At the r²SCAN level, lithium cobalt arsenide (LiCoAs) in No. 129 shows a formation energy per atom of -0.47 eV per atom.
At the r2SCAN+rVV10 level, YTeBr in Pmmn shows a formation energy per atom of -1.87 eV per atom.
According to r2SCAN+rVV10, sodium calcium phosphide (NaCaP) in No. 129 has a formation energy per atom of -0.96 eV per atom.
According to r2SCAN+rVV10, Tl3AsTe3 in No. 160 has a formation energy per atom of -0.14 eV per atom.
At the r2SCAN+rVV10 level, Cs2MgMnBr6 in Fm-3m shows a formation energy per atom of -1.74 eV per atom.
According to r²SCAN, Ba2Sr2As2O in No. 139 has a formation energy per atom of -1.88 eV per atom.
At the HSE06+D3 level, ordered Sr0.5Ca0.5S2 in No. 97 shows a formation energy per atom of -1.64 eV per atom.
According to r2SCAN+rVV10, LiN in Immm has a formation energy per atom of -0.38 eV per atom.
At the r2SCAN+rVV10 level, calcium tin phosphide (CaSn2P2) in No. 166 shows a formation energy per atom of -0.61 eV per atom.
At the r2SCAN+rVV10 level, Na8OF3 in R-3m shows a formation energy per atom of -1.75 eV per atom.
According to PBEsol, Cs3PtC2 in P-31m has a formation energy per atom of 0.01 eV per atom.
At the r2SCAN+D4 level, LiICl4 in No. 2 shows a formation energy per atom of -0.92 eV per atom.
According to r²SCAN, MoSi2-type FeAl2 has a formation energy per atom of -0.26 eV per atom. In the lab, FeAl2 (P-1) shows a formation enthalpy of -81.59 kJ/mol (298 K).
According to rev-vdW-DF2, MgI2·2H2O in No. 12 has a formation energy per atom of -1.09 eV per atom.
According to r²SCAN, Na2BaUOS4 in No. 123 has a formation energy per atom of -1.85 eV per atom.
At the r2SCAN+D4 level, bismuth bromide (BiBr3) in No. 12 shows a formation energy per atom of -0.83 eV per atom. In experiments on BiBr3 (P21/c), the formation enthalpy is -276 kJ/mol (298 K).
At the r²SCAN level, PbInBr3 in R3c shows a formation energy per atom of -0.92 eV per atom.
According to vdW-DF3-opt2, lead niobium molybdenum sulfide (Pb2NbMoS4) in No. 187 has a formation energy per atom of -0.80 eV per atom.
According to r²SCAN, lithium magnesium tin sulfide (Li2MgSnS4) in No. 82 has a formation energy per atom of -1.22 eV per atom.
At the r²SCAN level, cesium sodium silver telluride (CsNaAg2Te2) in No. 140 shows a formation energy per atom of -0.66 eV per atom.
According to r²SCAN, BaIrIn4 intermetallic in No. 51 has a formation energy per atom of -0.48 eV per atom.
At the r²SCAN level, CsAsO2 in No. 82 shows a formation energy per atom of -1.62 eV per atom.
According to r2SCAN+rVV10, cerium thorium oxide (CeThO4) in No. 123 has a formation energy per atom of -4.00 eV per atom.
According to r²SCAN, MoO2Cl2 in No. 33 has a formation energy per atom of -1.63 eV per atom. In the lab, MoO2Cl2 (phase not stated) shows a formation enthalpy of -727 kJ/mol (298 K, hydrolysis calorimetry).
According to r2SCAN+rVV10, Bi2SeS2 in No. 166 has a formation energy per atom of -0.41 eV per atom.
At the PBEsol level, Cd12Si23C23 in No. 156 shows a formation energy per atom of -0.18 eV per atom.
According to r²SCAN, Lu2Y3Si3 in P63/mcm has a formation energy per atom of -0.78 eV per atom.
At the HSE06 level, Li2SrNb2O7 in I4/mmm shows a formation energy per atom of -2.77 eV per atom.
At the r²SCAN level, Be2VO3F3 in C2 shows a formation energy per atom of -3.04 eV per atom.
At the r²SCAN level, LaPtSi in P-6m2 shows a formation energy per atom of -1.22 eV per atom.
According to r²SCAN, RbIn(OH)4 in No. 5 has a formation energy per atom of -1.38 eV per atom.
At the PBEsol level, monazite-type BiPO4 in No. 14 shows a formation energy per atom of -2.01 eV per atom. When it is measured, the formation enthalpy is -1173 kJ/mol, or -2.026 eV/atom (monoclinic).